[SevenNet-0 (machine-learned potential)] Co3NiSiGe [Pm, no. 6]: bulk elastic modulus = 174 GPa
[rVV10] ordered InSe0.5S0.5 [P63mc, no. 186]: bulk elastic modulus = 29 GPa
[PET-OMat-S (machine-learned potential)] Na2CuTiS4 [P-6m2, no. 187]: bulk elastic modulus = 41 GPa
[PBE] CdZrO3 [R32, no. 155]: bulk elastic modulus = 133 GPa